Simulation summary

Calculations on the (001) surface of SrScAgTe3 (P21/m) (9.5 Å film) with r²SCAN yield an electron affinity of 4.01 eV.
Calculations on tungsten replacing titanium in tetragonal BaTiO3 (P4mm, tetragonal) (1 in 8) with PBEsol yield a substitution energy of 3.08 eV.
Calculations on mercury replacing cadmium (site 1 of 2) in ordered Mg0.25Cd0.75Te (Pmm2, orthorhombic) (1 in 12) with HSE06 yield a substitution energy of 0.64 eV.
Calculations on In2Ga3As2Sb3 (Imm2) with HISS yield a computed band gap of 0.58 eV.
With PBEsol, we obtain for a (11-20)-oriented Co2PdNi4 surface (R3m, rhombohedral) (3.8 Å film) a surface energy of 2.47 J/m2.
Calculations on a neutral interstitial hydrogen atom in FeNi7 (I4/mmm, tetragonal) (32-atom cell, Ni-rich) with PET-OMat-S (machine-learned potential) yield a formation energy of 0.05 eV.
Calculations on a (0001) surface slab of Mg3YSc3 (about 13 Å thick (on the ordered crystal's own axes), with Zn for the outermost Mg) with HSE06 yield a work function of 3.49 eV.
With PET-OMat-S (machine-learned potential), we obtain for neutral antisite sulfur on the vanadium sublattice in TaWV2S8 (P-6m2, hexagonal) (36-atom cell, from the pure elements) (remark: doubtful: it includes the strain energy of another functional's geometry) a formation energy of 5.03 eV.
With r²SCAN, we obtain for molybdenum replacing vanadium in tetragonal rutile VO2 (1 in 8) a substitution energy of 1.36 eV.
With HSE06, we obtain for the (010) surface of SrZn2F6 (C2/m) (6.0 Å film) an electron affinity of 1.98 eV.
With PBEsol, we obtain for gallium replacing copper in Ca2CuO3 (Immm, orthorhombic) (1 in 5) a substitution energy of -1.00 eV.
With HSE06, we obtain for PrCu9Cd2 (P4/mbm, tetragonal) a computed band gap of 0.00 eV.